Computed values

According to DFT (LDA), Hf2ZnN(11-20) (R-3m, No. 166) (9.6 Å film) has a near-Fermi-level density of states (DOS, window half-width ≈ 0.2 eV) of 0.504 states/eV per atom.
At the HISS level, the (110) surface of La2AgCu (P4/mmm) (7.9 Å film) shows a near-Fermi-level density of states (DOS, window half-width ≈ 0.2 eV) of 0.805 states/eV per atom.
According to TM, Zr2Nb2CN3(11-20) (R3m, No. 160) (7.9 Å film) has a near-Fermi-level density of states (DOS, window half-width ≈ 0.2 eV) of 0.429 states/eV per atom.
According to WC, a thin (0001)-oriented layer of Fe2Co3 (about 8 Å thick ({111} on the underlying cubic axes), with Mn for the outermost Co) has a near-Fermi-level density of states (DOS, window half-width ≈ 0.2 eV) of 1.115 states/eV per atom, a spin polarization ratio near the Fermi energy of -42.11 % and a highest spin moment of any atom of 3.804 μ_B.
At the hybrid DFT (HSE06) level, the (110) surface of Fe3Pt2Ni (P4/mmm) (7.5 Å film) shows a near-Fermi-level density of states (DOS, window half-width ≈ 0.2 eV) of 0.306 states/eV per atom, a spin polarization ratio near the Fermi energy of -20.26 % and a highest spin moment of any atom of 3.534 μ_B.
According to HSE12, NbPtSi(001) (Pnma, No. 62) (11.0 Å film) has a near-Fermi-level density of states (DOS, window half-width ≈ 0.2 eV) of 0.459 states/eV per atom.
According to DFT-PBEsol, AgCu9(100) (Cmmm, No. 65) (7.3 Å film) (remark: doubtful: the k-mesh, or the interpolation on it, may be too coarse) has a near-Fermi-level density of states (DOS, window half-width ≈ 0.2 eV) of 0.304 states/eV per atom.
According to DFT (LDA), Hf2Ti4In2C(101) (I4/mmm, No. 139) (19.6 Å film) has a near-Fermi-level density of states (DOS, window half-width ≈ 0.2 eV) of 1.100 states/eV per atom.
According to BEEF-vdW, a thin (001)-oriented layer of TaPt2 (about 10 Å thick, with Ni for the outermost Pt) has a near-Fermi-level density of states (DOS, window half-width ≈ 0.2 eV) of 0.723 states/eV per atom.
At the hybrid DFT (HSE06) level, CaRuAsF (P4/nmm, No. 129) shows a near-Fermi-level density of states (DOS, window half-width ≈ 0.2 eV) of 0.133 states/eV per atom.
According to DFT-PBEsol, the (001) surface of V3SiC (Pnma) (5.6 Å film) has a near-Fermi-level density of states (DOS, window half-width ≈ 0.2 eV) of 1.079 states/eV per atom.
At the DFT (r2SCAN) level, Sc3Pd2(110) (P4/mmm, No. 123) (9.2 Å film) shows a near-Fermi-level density of states (DOS, window half-width ≈ 0.2 eV) of 0.902 states/eV per atom.
At the vdW-DF-C09 level, Ti2Rh(001) (I4/mmm, No. 139) (14.5 Å film) shows a near-Fermi-level density of states (DOS, window half-width ≈ 0.2 eV) of 1.227 states/eV per atom.
According to HISS, UB12(001) (Fm-3m, No. 225) (3.7 Å film) has a near-Fermi-level density of states (DOS, window half-width ≈ 0.2 eV) of 0.149 states/eV per atom.
At the r2SCAN+D3(BJ) level, a thin (001)-oriented layer of Se (about 11 Å thick) shows a near-Fermi-level density of states (DOS, window half-width ≈ 0.2 eV) of 0.327 states/eV per atom.
At the DFT (LDA) level, LaScPd2(110) (P4/mmm, No. 123) (7.2 Å film) shows a near-Fermi-level density of states (DOS, window half-width ≈ 0.2 eV) of 0.781 states/eV per atom.
According to hybrid DFT (HSE06), the (010) surface of AlSb (Cm) (6.4 Å film) (remark: doubtful) has a near-Fermi-level density of states (DOS, window half-width ≈ 0.2 eV) of 0.176 states/eV per atom.
At the DFT-PBEsol level, CaAuSb (P6_3mc, No. 186) shows a near-Fermi-level density of states (DOS, window half-width ≈ 0.2 eV) of 0.065 states/eV per atom.
According to DFT (r2SCAN), ReTe2(001) (Pa-3, No. 205) (13.1 Å film) has a near-Fermi-level density of states (DOS, window half-width ≈ 0.2 eV) of 0.514 states/eV per atom.
At the rev-vdW-DF2 level, a thin (11-20)-oriented layer of TiSe (about 8 Å thick, with Te for the outermost Se) shows a near-Fermi-level density of states (DOS, window half-width ≈ 0.2 eV) of 0.900 states/eV per atom.
At the HSEsol level, η-Mn3N2(110) (I4/mmm, No. 139) (4.0 Å film) (remark: not the ground state) shows a near-Fermi-level density of states (DOS, window half-width ≈ 0.2 eV) of 0.207 states/eV per atom, a spin polarization ratio near the Fermi energy of 99.97 % and a highest spin moment of any atom of 3.935 μ_B.
At the DFT (LDA) level, Y2RhSn(100) (P2_1/m, No. 11) (5.8 Å film) shows a near-Fermi-level density of states (DOS, window half-width ≈ 0.2 eV) of 0.902 states/eV per atom.
According to r2SCAN+SOC, HfTaAu(100) (P4/nmm, No. 129) (8.6 Å film) has a near-Fermi-level density of states (DOS, window half-width ≈ 0.2 eV) of 0.784 states/eV per atom.
At the DFT (LDA) level, BaIr2In5(100) (Immm, No. 71) (10.9 Å film) shows a near-Fermi-level density of states (DOS, window half-width ≈ 0.2 eV) of 0.542 states/eV per atom.